1. Zr3Bi2Ga (Cmcm): PET-OMAD-S (machine-learned potential) (remark: without LO-TO splitting) top zone-centre optical mode 210 cm⁻¹